* low-density non-crystalline InGaZnO4 (mass density 5.53 g/cm³), In atom (bonded to 4 O; 3.29 Å from the defect) at an O vacancy (charge +2; the missing O was bonded to 3 In and 1 Zn; nearest metals In at 2.2 Å, In at 2.4 Å, In at 2.8 Å, In at 3.3 Å and Zn at 3.5 Å): r2SCAN (remark: not checked against measurements; a learned potential made the glass; includes a lasting rearrangement of the glass; without the cell's charged background, about 0.2 eV higher per unit of positive charge; with the core hole its sign may differ) In 1s binding energy shift without final-state effects, relative to the In average in the defect-free film -0.08 eV, defect-induced initial-state shift in the In 1s binding energy of the same atom -0.05 eV